Q: What does DFT (r2SCAN) give for CeZnSbN (P4/nmm, No. 129)?
A: The ΔE_hull is 0.0 meV atom⁻¹, the E_coh per atom is 4.21 eV/atom, the crystal density is 7.00 g/cc and the DFT+SOC formation energy is -1.018 eV/atom.

Task: estimate the DFT (r2SCAN) result for Sr3Rh6Bi5 (Pmmn, No. 59).
Answer: NN Rh–Bi separation 2.68 Å, shortest Rh–Rh bond length 2.72 Å, NN Sr–Rh separation 3.27 Å and NN Sr–Bi separation 3.37 Å

Task: estimate the DFT (r2SCAN) result for Sc2NiSi (Amm2).
Answer: Sc 3d partial density of states at the Fermi level per eV per Sc atom 0.55, Ni 3d partial density of states at the Fermi level per eV per Ni atom 0.29 and Si 3p partial density of states at the Fermi level per eV per Si atom 0.36

Q: What does r2SCAN+rVV10 give for C8H6FNO (P21, No. 4)?
A: The energy spacing of the two uppermost valence bands is 0.00 eV.

Task: estimate the DFT (r2SCAN) result for SrAu2Ga2 (P4/nmm, No. 129).
Answer: average net Bader charge per Sr atom 1.45 e, average net Bader charge per Au atom -1.06 e and average net Bader charge per Ga atom 0.34 e

Q: What does r2SCAN+U+rVV10 give for ordered NiI0.5Br1.5 (P-3m1, No. 164)?
A: The magnitude of the Ni spin magnetic moment with spin-orbit coupling is 1.59 Bohr magnetons and the magnitude of the I spin magnetic moment with spin-orbit coupling is 0.15 Bohr magnetons.

Q: What does DFT (r2SCAN) give for YMgRh2 (P4/mmm, No. 123)?
A: The ΔE_f is -0.68 eV/atom.

Task: estimate the r2SCAN+U result for ZnCr2O4 (P1).
Answer: magnetic moment per atom 0.00 μB/atom

Task: estimate the r2SCAN+U result for Cu2FeO4 (I41/amd, No. 141).
Answer: density of electronic states at ε_F 0.36 per eV per atom

Q: What does DFT (r2SCAN) give for Fe4NiIr (P21/m, No. 11)?
A: The Fe 3d partial density of states at the Fermi level per eV per Fe atom is 0.52, the Ni 3d partial density of states at the Fermi level per eV per Ni atom is 0.92 and the Ir 5d partial density of states at the Fermi level per eV per Ir atom is 0.57.

Q: What does DFT (r2SCAN) give for ScAg8Al4 (I4/mmm, No. 139)?
A: The ε_1 at 633 nm is -5.7 and the imaginary permittivity ε″ at 633 nm is 15.

Task: estimate the DFT (r2SCAN) result for Y3RhPd2In3 (P-62m, No. 189).
Answer: bulk resistivity times mean free path along the axis where the product is largest 18.4 ×10⁻¹⁶ Ω m²

Q: What does hybrid DFT (HSE06) give for Cs3LaU2O9 (P-3m1)?
A: The theoretical VBM–CBM gap is 3.62 eV.

Task: estimate the r2SCAN+rVV10 result for Sn2SbCl7 (C2/c, No. 15).
Answer: volume per atom 29.0 Å³/atom

Task: estimate the DFT (r2SCAN) result for ScHf2Ru4Al (R-3m, No. 166).
Answer: ε_1 at 633 nm 8.4 and imaginary permittivity ε″ at 633 nm 12

Q: What does DFT (r2SCAN) give for Ti2V2Ga3 (Cmmm, No. 65)?
A: The magnetic moment per atom is 0.03 μB/atom.

Task: estimate the r2SCAN+rVV10 result for C12H14O2 (P-1).
Answer: band gap pressure coefficient -102 meV/GPa, theoretical V(dE_g/dV) 1.20 eV, theoretical change in the smallest direct energy gap per unit volumetric strain 1.16 eV and bulk modulus B 11.8 GPa

Q: What does DFT (r2SCAN) give for Pd3PtSn (Pnma, No. 62)?
A: The shortest Pd–Pd bond length is 2.78 Å, the NN Pd–Sn separation is 2.78 Å and the NN Pd–Pt separation is 2.79 Å.

Task: estimate the r2SCAN+rVV10 shifted to the HSE06 gap result for C13H12ClN3O4 (C2/c, No. 15).
Answer: index of refraction along c at a wavelength of 589 nm 1.57, n_b(589 nm) 1.93 and index of refraction for 589 nm light polarized perpendicular to the bc-plane 3.18

Task: estimate the DFT (r2SCAN) result for Na5Zr2F13 (C2/m, No. 12).
Answer: electron effective mass m_n* (density of states) 6.6 m_0, electron effective density of states (Nc) at room temperature 4.2e+20 cm⁻³, gap to the next-higher conduction band 0.09 eV, m_h* 6.3 m_0, hole density-of-states effective mass 15 m_0 and hole effective density of states (Nv) at room temperature 1.5e+21 cm⁻³

Q: What does DFT (r2SCAN) give for Co2NiPtN (P4/mmm, No. 123)?
A: The average Bader volume per Co atom is 9.2 Å3, the average Bader volume per Ni atom is 9.4 Å3, the average Bader volume per Pt atom is 18.8 Å3 and the average Bader volume per N atom is 8.0 Å3.

Q: What does DFT (r2SCAN) give for W2RhPt (P4/mmm, No. 123)?
A: The imaginary part of the dielectric constant due to interband transitions at 3 eV is 25 and the imaginary part of the dielectric constant due to interband transitions at 5 eV is 13.

Q: What does r2SCAN+rVV10 give for SrSb (P63/mmc)?
A: The intensity reflection coefficient at 450 nm is 41 %, the intensity reflection coefficient at 550 nm is 40 %, the intensity reflection coefficient at 633 nm is 32 % and the intensity reflection coefficient at 650 nm is 33 %.

Q: What does DFT (r2SCAN) give for MgPd2In (Cmcm, No. 63)?
A: The bulk resistivity times mean free path along the axis where the product is largest is 10.7 ×10⁻¹⁶ Ω m².

Q: What does DFT (r2SCAN) give for SrFe12B6 (R-3m, No. 166)?
A: The Drude plasma frequency is 3.08 eV, the Fermi-surface rms average of v_F is 2.82 ×10⁵ m/s, the electrical resistivity times electron MFP is 16.9 ×10⁻¹⁶ Ω m², the minimum plasma frequency is 3.06 eV, the largest intraband plasma frequency is 3.14 eV and the resistivity–mean free path product along the best axis is 15.1 ×10⁻¹⁶ Ω m².

Q: What does r2SCAN+rVV10 give for Rb3InNp2S6 (C2/m, No. 12)?
A: The electron effective mass along b is 0.23 m_0 and the electron effective mass along the a axis is 0.23 m_0.

Q: What does DFT (r2SCAN) give for SrSnS3 (Cmcm, No. 63)?
A: The NN Sn–S separation is 2.55 Å and the NN Sr–S separation is 2.95 Å.

Task: estimate the DFT (r2SCAN) result for BaPt4Ga6 (P-6m2, No. 187).
Answer: ħω_p (intraband, unscreened) 4.92 eV, minimum unscreened ħω_p over polarizations 3.66 eV, lowest plasmon energy 13.96 eV, plasmonic FOM (−Re ε/Im ε) at 633 nm 0.65, fraction of incident sunlight absorbed by an opaque specimen 32 % and light transmittance τ_v of a 10 nm layer 29 %

Q: What does r2SCAN+U give for SrYNiO4 (I4mm, No. 107)?
A: The saturation magnetization is 0.14 T and the spin polarization ratio at the Fermi level is 100 %.

Q: What does DFT (r2SCAN) give for Ba6RhAgAu (P-31c)?
A: The density of states at the Fermi level with spin-orbit coupling is 0.63 per eV per atom.

Task: estimate the r2SCAN+rVV10 result for Gd6NiCl10 (P-1, No. 2).
Answer: average Bader volume per Gd atom 18.4 Å3, average Bader volume per Ni atom 28.3 Å3 and average Bader volume per Cl atom 32.2 Å3

Q: What does r2SCAN+rVV10 give for NaLa6OsI12 (R-3, No. 148)?
A: The magnitude of the Os spin magnetic moment with spin-orbit coupling is 0.14 Bohr magnetons.